With DFT-r2SCAN, we obtain for the (100) surface of VS (space group Cmcm) (ending in S over V) a local moment on the vanadium atoms nearest the surface of 2.03 μB.

Calculations on Sn_In in AgZn₂InS₄ (space group #121) with r²SCAN with HSE06 band edges (remark: further charges may be stable) yield a number of unpaired electrons in the +1 charge state of 0.00 and a number of unpaired electrons in the 0 charge state of 1.